Compound & Symmetry & System & Theory & Remark & Result \\
\hline
Ca5 Mg1 (110) & P4/mmm & 8.4 Å film & PBEsol & - & mean density of states in a window of roughly ±0.2 eV centred on EF 1.243 states/eV per atom \\
Li2CuSn2 & - & (001) film, about 10 Å thick, with Zn for the outermost Li & HSE06 & - & calculated Eg 0.00 eV \\
S3 Sc2 Zr1 & P63/mmc & titanium substituting for zirconium, 1 in 6 & PET-OMat-S (machine-learned potential) & - & energy of substitution 0.54 eV \\
In3Ga3AlP7 & R3m & Zn substituting for In (site 3 of 3), 1 in 9 & r2SCAN & - & lattice constant a 3.970 Å; unit-cell parameter c 68.49 Å; average distance from the dopant site to its 4 nearest neighbors 2.351 Å; volume change per atom -1.428 % \\
Au2 Mg1 Sc1 & - & slab cut parallel to the (110) plane, about 9 Å thick, with Zn for the outermost Au & mBEEF & - & calculated Eg 0.00 eV \\
CaOCl & C2/m & - & r²SCAN+D3(BJ)-ATM & - & mean atomic volume 19.4 Å^3/atom \\
CoPt2Cu & R3m & (11-20) surface, 6.7 Å film & HSE06 & - & mean density of states in a window of roughly ±0.2 eV centred on EF 0.345 states/eV per atom; spin polarization around the Fermi energy -0.62 %; max. atomic spin moment ms 2.414 Bohr magnetons \\
Al1 Co1 Ti1 (001) & Cmcm & 4.0 Å film & PBEsol & - & mean density of states in a window of roughly ±0.2 eV centred on EF 1.281 states/eV per atom \\
La2RhNiB2N2 & P-4m2 & neutral N vacancy, 32-atom cell, from the pure elements & PBEsol & - & formation energy E_f 3.20 eV \\
Ba2 Mn1 S6 Sr1 & Fm-3m & - & PBEsol+DMFT & - & long-time d-shell moment in the paramagnet (maximum over sites) 3.001 Bohr magnetons; highest instantaneous on-site magnetic moment of the d electrons 3.245 Bohr magnetons \\
Ag1 Cu3 Pt6 Ti2 & Cm & - & PBEsol & - & mean density of states in a window of roughly ±0.4 eV centred on EF 0.421 states/eV per atom; modulus of rigidity (Hill average) 88.79 GPa; Hill Young's modulus EH 235.2 GPa; maximum zone-centre vibrational frequency of the computational cell 245.2 cm^-1; E_mix (ref. TiPt3Ag2 and TiPt3Cu2, both Cmmm) 14.94 meV/atom; Voigt-Reuss-Hill Poisson ratio ν_VRH 0.325 \\
Ga1 Ni1 Sn1 & F-43m & neutral vacant nickel site, 24-atom cell, from the pure elements & PBEsol & - & formation energy E_f 1.09 eV \\
Ga8 N5 P3 & P3m1 & arsenic substituting for nitrogen (site 1 of 5), 1 in 15 & PBEsol & - & energy of substitution 0.52 eV \\
Ag4 Al2 Cu1 Ni1 Te8 & C2 & - & PBEsol+DMFT & - & long-time d-shell moment in the paramagnet (maximum over sites) 0.283 Bohr magnetons; highest instantaneous on-site magnetic moment of the d electrons 1.044 Bohr magnetons; quasiparticle mass enhancement factor m*/mb 1.159 \\
Hf2 Pd9 V1 & P4/mmm & neutral antisite vanadium on the palladium sublattice (site 1 of 4), 24-atom cell & r2SCAN & doubtful & net magnetic moment of the simulation cell (spin only) 7.834 Bohr magnetons \\
Pb1 Rb2 S4 Th1 & P2/m & - & HSE06 & - & calculated largest spacing between adjacent energy levels near the Fermi level 2.602 eV; calculated occupied-unoccupied gap 2.602 eV \\